DFT results

| crystal | method | remark | step-edge exchange rate per path for adatom descent at 25 °C [s⁻¹] | step-edge exchange rate per path for adatom descent at 100 °C [s⁻¹] | step-edge exchange rate per path for adatom descent at 250 °C [s⁻¹] | step-edge exchange rate per path for adatom descent at 400 °C [s⁻¹] |
|---|---|---|---|---|---|---|
| single ruthenium adatom at the Ge-substituted A step (square microfacet) of Ru(0001), Ge in every third edge site | transition-state theory on r2SCAN+rVV10 with PBEsol's prefactor | this method missed its lab check on barriers; the program warned about an electronic state; functionals disagree on its spin; the slab's magnetism may be an artefact; the added element's arrangement is assumed; the prefactor is assumed, and may be tenfold off | 14000 | 680000 | 5.6e+07 | 6.5e+08 |